DFT results

We ran r2SCAN+rVV10 on a C atom (in C8H8O2Ru; bonded to H, 2 C and Ru; one of 4 alike) of the adsorbed product of the step Ru(chd)(CO)3 → Ru(chd)(CO)2* + CO (chd = 1,3-cyclohexadiene) on SiO2(101) (α-cristobalite, single SiOH: 4.9 nm⁻²) (coverage = 0.61/nm2) (remark: the product may have lower forms) and found that its C–H bond length is 1.09 Å, its shortest C–C bond is 1.45 Å, its length of the longest carbon–carbon bond is 1.52 Å, its C–Ru bond length is 2.12 Å and its vertical distance above the highest heavy atom of the adsorbate-free surface is 3.6 Å.
We ran r2SCAN+rVV10 on a C atom (bonded to H and 2 C) of intact adsorbed hexafluoroacetylacetone (enol) on bare monoclinic HfO2(-111) (coverage 0.76 per nm²) (remark: at best metastable, as a reacted form is lower) and found that its C–H bond length is 1.08 Å, its shortest C–C bond is 1.35 Å, its length of the longest carbon–carbon bond is 1.49 Å and its vertical distance above the highest heavy atom of the adsorbate-free surface is 2.0 Å.
We ran r2SCAN+rVV10 on a C atom (in C10H14IrO4; bonded to H and 2 C; C-C 1.39 to 1.42 Å) of the adsorbed product of the step O-H* + Ir(acac)3 → O-Ir(acac)2* + Hacac on hydroxylated α-Al2O3(0001), with 15.3 bridging OH per nm² (coverage 0.73 per nm²) (remark: the product may have lower forms) and found that its C–H bond length is 1.08 Å and its vertical distance above the highest heavy atom of the adsorbate-free surface is 3.7 Å.
We ran r2SCAN+rVV10 on a C atom (bonded to 3 H and C) of intact adsorbed EtOH on bare MgO(100) (coverage 0.71 per nm²) and found that its C–H bond length is 1.09 Å, its carbon–carbon bond length is 1.51 Å and its vertical distance above the highest heavy atom of the adsorbate-free surface is 3.5 Å.
We ran r2SCAN+rVV10 on a C atom (bonded to H, 2 C and Ru; one of 6 alike) of intact adsorbed RuCp2 on bare Ru(0001) (coverage 0.99 per nm²) (remark: partly dissociated, with a bond stretched by over 18%; at best metastable, as a reacted form is lower) and found that its C–H bond length is 1.08 Å, its shortest C–C bond is 1.43 Å, its length of the longest carbon–carbon bond is 1.44 Å, its C–Ru bond length is 2.20 Å and its vertical distance above the highest heavy atom of the adsorbate-free surface is 3.3 Å.
When a C atom (in C4H10Ga; bonded to 3 H and C; C-C 1.53 Å) of reacted GaEt3 (split into C4H10Ga (on Mo) and C2H5 (on Mo)) on bare Mo(110) surface (coverage = 0.89/nm2) is calculated with r2SCAN+rVV10 (remark: other products may be lower), the C–H bond length is 1.09 Å and the vertical distance above the highest heavy atom of the adsorbate-free surface is 4.2 Å.
When a C atom (in C10H10Co2O4; bonded to H, C and Co, and to Ir of the surface) of reacted dicobalt hexacarbonyl tert-butylacetylene (split into C10H10Co2O4 (on Ir), CO (on Ir and O) and CO2 (with O from the slab, with no bond to the surface)) on Ir(111) with a quarter monolayer of O adsorbed at fcc hollows in a (2×2) pattern (coverage = 0.98/nm2) is calculated with r2SCAN+rVV10 (remark: other products may be lower), the C–H bond length is 1.09 Å, the carbon–carbon bond length is 1.39 Å, the C–Co bond length is 2.05 Å, the r(C_ads–Ir_surf) is 2.00 Å and the vertical distance above the highest heavy atom of the adsorbate-free surface is 0.9 Å.
We ran r2SCAN+rVV10 on a C atom (in CHO2; bonded to H and 2 O) of reacted HCOOH (split into CHO2 (on Zr) and H (on O)) on hydroxylated monoclinic ZrO2 (-111) facet with 4.5 μ-OH groups per nm² (coverage = 0.75/nm2) (remark: other products may be lower) and found that its C–H bond length is 1.10 Å, its shortest C–O bond length is 1.24 Å, its longest C–O bond length is 1.27 Å and its vertical distance above the highest heavy atom of the adsorbate-free surface is 1.2 Å.
We ran r2SCAN+rVV10 on a C atom (bonded to 2 H, O and C) of intact adsorbed EtOH on amorphous InGaZnO4 with 6.9 OH per nm² (coverage 0.86 per nm²) (remark: one small patch, and a learned potential made the glass; the surface is metastable, as it has a lower form) and found that its C–H bond length is 1.09 Å, its C–O bond length is 1.44 Å, its carbon–carbon bond length is 1.51 Å and its vertical distance above the highest heavy atom of the adsorbate-free surface is -1.0 Å.
When a C atom (in C6H15O3Si; bonded to 2 H, O and C; C-O 1.44 Å, C-C 1.51 Å; one of 2 alike) of reacted Si(OEt)4 (split into C6H15O3Si (on W) and C2H5O (on W)) on bare W(110) surface (coverage = 0.88/nm2) is calculated with r2SCAN+rVV10 (remark: other products may be lower), the C–H bond length is 1.10 Å and the vertical distance above the highest heavy atom of the adsorbate-free surface is 3.1 Å.
We ran r2SCAN+rVV10 on a C atom (in C5H15N2Si; bonded to 3 H and Si) of the adsorbed product of the step N-H* + SiMe2(NMe2)2 → N-SiMe(NMe2)2* + CH4 on β-Si3N4(0001) with 6.0 NH2 and 6.0 NH per nm² (coverage 0.67 per nm²) (remark: the product may have lower forms) and found that its C–H bond length is 1.09 Å, its C–Si bond length is 1.87 Å and its vertical distance above the highest heavy atom of the adsorbate-free surface is 2.2 Å.
We ran r2SCAN+rVV10 on a C atom (in C10H10Ni; bonded to H, 2 C and Ni; one of 8 alike) of reacted NiCp2 (inserted into a surface Si-Si bond) on Si(100)-(2×1), with one H on each dimer atom (coverage 0.85 per nm²) (remark: other products may be lower) and found that its C–H bond length is 1.08 Å, its shortest C–C bond is 1.42 Å, its length of the longest carbon–carbon bond is 1.44 Å, its C–Ni bond length is 2.07 Å and its vertical distance above the highest heavy atom of the adsorbate-free surface is 5.6 Å.
When a C atom (in C6H7; bonded to H and 2 C, and to Ti of the surface; one of 4 alike) of reacted Pt(MeCp)Me3 (split into C3H9Pt (on Si and Ti) and C6H7 (on Ti)) on clean (001)-oriented C54 TiSi2 surface (coverage = 0.64/nm2) is calculated with r2SCAN+rVV10 (remark: the thin slab distorts; the surface is metastable, as it has a lower form; other products may be lower), the C–H bond length is 1.08 Å, the carbon–carbon bond length is 1.41 Å, the r(C_ads–Ti_surf) is 2.40 Å and the vertical distance above the highest heavy atom of the adsorbate-free surface is 2.5 Å.